DFT results

Task: estimate the LDA (VWN) result for CsLiSe (P4/nmm).
Answer: hole effective mass (harmonic mean over directions) 0.912 m0

Task: estimate the DFT-PBEsol result for BaPbTe2 (R-3m).
Answer: hole effective mass (harmonic mean over directions) 0.346 m0, GH 19.62 GPa, polycrystalline Young's modulus (Hill) 50.14 GPa, C11 61.77 GPa and C12 18.34 GPa

Task: estimate the r2SCAN+D3(BJ)-ATM result for SrLaAgSSe2 (Cmcm).
Answer: hole effective mass (harmonic mean over directions) 0.861 m0

Q: What does DFT (LDA) give for Ba2TiSnS6 (barium titanium tin sulfide) (R-3)?
A: The hole effective mass (harmonic mean over directions) is 0.437 m0, the GH is 23.33 GPa, the polycrystalline Young's modulus (Hill) is 63.50 GPa, the highest phonon frequency at q = 0 for the cell used in the calculation is 379.1 1/cm, the Poisson's ratio νH in the Hill approximation is 0.361 and the polycrystalline longitudinal sound velocity is 4.823 km/s.

Task: estimate the DFT (LDA) result for RbAcS2 (rubidium actinium sulfide) (P63/mmc).
Answer: hole effective mass (harmonic mean over directions) 2.257 m0

Task: estimate the MS0 result for KLi2Sb (potassium lithium antimonide) (R3m) (remark: doubtful).
Answer: hole effective mass (harmonic mean over directions) 0.430 m0

Task: estimate the DFT-HSE06 result for Pb3SSe2 (P-3m1) (remark: doubtful).
Answer: hole effective mass (harmonic mean over directions) 0.135 m0

Q: What does vdW-DF2 give for scandium(III) selenide (P21/m)?
A: The hole effective mass (harmonic mean over directions) is 0.520 m0.

Task: estimate the DFT-PBEsol result for CuHg2ScTe4 (Cm).
Answer: hole effective mass (harmonic mean over directions) 0.592 m0, GH 9.47 GPa, polycrystalline Young's modulus (Hill) 26.39 GPa, Poisson's ratio νH in the Hill approximation 0.393 and polycrystalline longitudinal sound velocity 2.837 km/s

Task: estimate the MN15-L result for LaAlTe2 (lanthanum aluminum telluride) (Pm).
Answer: hole effective mass (harmonic mean over directions) 0.170 m0

Q: What does DFT-PBEsol give for CsLuTe2 (cesium lutetium telluride) (R-3m)?
A: The hole effective mass (harmonic mean over directions) is 0.290 m0, the GH is 18.33 GPa, the polycrystalline Young's modulus (Hill) is 45.82 GPa, the C11 is 53.72 GPa and the C12 is 14.77 GPa.

Q: What does DFT-r2SCAN give for Ag2PdF3Br (Amm2) (remark: doubtful)?
A: The hole effective mass (harmonic mean over directions) is 1.577 m0.

Task: estimate the DFT-PBEsol result for MgPb2Se3 (magnesium lead selenide) (P-3m1) (+1.2% biaxial strain in the (0001) plane).
Answer: hole effective mass (harmonic mean over directions) 0.159 m0, strain energy per atom 1.812 meV atom⁻¹ and mean in-plane stress (negative in compression) 0.952 GPa

Q: What does HISS+SOC give for CaB2Se4 (Cccm) (remark: doubtful)?
A: The hole effective mass (harmonic mean over directions) is 0.497 m0.

Task: estimate the MGGAC result for KBi2NbO6 (potassium bismuth niobium oxide) (C2/m) (remark: doubtful).
Answer: hole effective mass (harmonic mean over directions) 2.422 m0

Task: estimate the DFT-PBEsol result for MgAl2Te4 (P-42m) (remark: doubtful).
Answer: hole effective mass (harmonic mean over directions) 0.684 m0